non-crystalline In–Ga–Zn oxide with [In]:[Ga]:[Zn] = 1:3:6, Ga atom (bonded to 5 O; 3.62 Å from the defect) at an O vacancy (charge +2; the missing O was bonded to 1 In and 3 Zn; nearest metals Zn at 2.2 Å, In at 2.4 Å, Zn at 2.8 Å, Ga at 3.0 Å and Zn at 3.0 Å); DFT-r2SCAN (remark: not checked against measurements; a learned potential made the glass; without the cell's charged background, about 0.2 eV higher per unit of positive charge; with the core hole its sign may differ); initial-state Ga 1s binding-energy shift (relative to its element's mean in the defect-free film) 0.05 eV; initial-state Ga 1s binding-energy shift (relative to the same atom without the defect) 0.06 eV